Calculated properties

| crystal | case | theory | remark | quadrupole coupling C_Q of ⁶⁷Zn [MHz] | field-gradient asymmetry η |
|---|---|---|---|---|---|
| a-InGaZnO4 (low density, 4.75 g/cc) | Zn atom (neighbours O at 1.91, 1.91 and 2.08 Å; H at 1.68 Å; nearest metal Ga at 3.12 Å; 1.68 Å from the defect) at interstitial H (charge -1; as H on metal; nearest metals Zn at 1.7 Å, In at 1.9 Å, In at 3.4 Å, Zn at 3.5 Å and Ga at 3.5 Å) | LAK on r2SCAN geometries | such values missed their lab check; a learned potential made the glass; usually not the lowest form at this charge; includes a lasting rearrangement of the glass | -21.2 | 0.72 |